First-principles data

crystal & symmetry & theory & result \\
\hline
La₄RhIr₂ & C2/m, monoclinic & DFT-r2SCAN & wavelength (dip in reflectance) 480 nm; reflectance (dip in reflectance) 42 % \\
K₃Cu₂FeCl₉ & P3̄m1, trigonal & r²SCAN+U & nearest neighbours (Cu–Cl) 2.37 Å; nearest neighbours (Fe–Cl) 2.40 Å; nearest neighbours (K–Cl) 3.37 Å \\
NpPd₂Si₂ & I4/mmm, tetragonal & DFT-r2SCAN & density 9.65 g/cm³ \\
Ba₂Ni₄Ga₃Sn & P4̄m2, tetragonal & DFT-r2SCAN & electrons per atom (filled shells, Ga 4p) 2.5; band centre from the Fermi level (filled shells, Ga 4p) -2.44 eV; electrons per atom (filled shells, Sn 5s) 1.5; band centre from the Fermi level (filled shells, Sn 5s) -7.43 eV; electrons per atom (filled shells, Sn 5p) 3.0; band centre from the Fermi level (filled shells, Sn 5p) -2.94 eV \\
Ba₃Rh & C2/m, monoclinic & r²SCAN+rVV10 & volume 48 Å³ per atom \\
IrSF & P3m1, trigonal & r²SCAN+rVV10 & hole mass (in the ab plane) 2.0 m_e; hole mass (along c) 0.52 m_e \\
Fe₅Si & P3̄m1, trigonal & DFT-r2SCAN & absorption of a small sphere in water (400 to 700 nm) 17 μm²/μm³; absorption of a small sphere in water (700 to 1350 nm) 4.9 μm²/μm³ \\
Sr₄Pt₃Bi₈ & P4̄m2, tetragonal & r²SCAN+rVV10 & calculated band gap 0.0 eV \\
Cu₂TiS₃ & Cmc2₁, orthorhombic & DFT-r2SCAN & quadrupole coupling size (Ti) 11.2 MHz; highest NQR line (Ti) 2.17 MHz \\
GdLuCu₂O₂Te₂ & P4mm, tetragonal & DFT-r2SCAN & distance to the next valence band of its spin 0.00 eV \\
NiRhPt & I4mm, tetragonal & DFT-r2SCAN & mean Bader basin volume (Ni) 10.2 Å³; mean Bader basin volume (Rh) 14.1 Å³; mean Bader basin volume (Pt) 16.1 Å³ \\
Y₄CNS₂ & P3̄m1, trigonal & DFT-r2SCAN & unscreened plasma energy of free electrons 3.10 eV; least unscreened plasma energy over polarisations 1.09 eV; lowest plasmon 1.19 eV; interband onset 0.54 eV; width of clear window above plasmon 0.10 eV; sunlight absorbed by an opaque piece 67 % \\